Simulation summary

When HfN$_{5}$Ti$_{5}$ (space group C2/m, monoclinic) is calculated with r²SCAN, the phonon-limited resistivity at 300 K along the best direction in r2SCAN is 34.84 μΩ cm.
When Hf$_{4}$InN$_{3}$ (space group R3m, rhombohedral) is calculated with r²SCAN, the phonon-limited resistivity at 300 K along the best direction in r2SCAN is 38.22 μΩ cm, the ratio of the highest to the lowest resistivity by direction in r2SCAN is 1.48, the phonon-limited resistivity at 77 K by Ziman's formula in r2SCAN is 5.77 μΩ cm, the rise of the phonon-limited resistivity with temperature at 300 K in r2SCAN is 0.404 % per K, the Drude lifetime of the electrons at 300 K in r2SCAN is 13.1 fs and the plasma energy in r2SCAN is 2.95 eV.
We ran r²SCAN on Nb$_{3}$W (space group Fm-3m, cubic) and found that its phonon-limited resistivity at 300 K along the best direction in r2SCAN is 11.25 μΩ cm, its ratio of the highest to the lowest resistivity by direction in r2SCAN is 1.00, its phonon-limited resistivity at 77 K by Ziman's formula in r2SCAN is 1.69 μΩ cm, its rise of the phonon-limited resistivity with temperature at 300 K in r2SCAN is 0.363 % per K, its Drude lifetime of the electrons at 300 K in r2SCAN is 5.9 fs and its plasma energy in r2SCAN is 8.57 eV.
We ran r²SCAN on C$_{2}$GeHf$_{3}$ (space group P6$_{3}$/mmc, hexagonal) and found that its phonon-limited resistivity at 300 K along the best direction in r2SCAN is 16.70 μΩ cm, its ratio of the highest to the lowest resistivity by direction in r2SCAN is 1.37, its phonon-limited resistivity at 77 K by Ziman's formula in r2SCAN is 2.99 μΩ cm, its rise of the phonon-limited resistivity with temperature at 300 K in r2SCAN is 0.384 % per K, its Drude lifetime of the electrons at 300 K in r2SCAN is 11.2 fs and its plasma energy in r2SCAN is 4.88 eV.